Simulation summary

Task: estimate the HISS result for a regular O atom (as a self-trapping site) near the interface of amorphous HfO2 on amorphous InGaZn4O7 (3.6 Å into the amorphous HfO2 from interface 2, at a site bonded to 3 Hf) (remark: one site in one model; the same calculation in HSE06 missed its lab check).
Answer: transition level above valence band of amorphous InGaZn4O7 (+1/0) 1.52 eV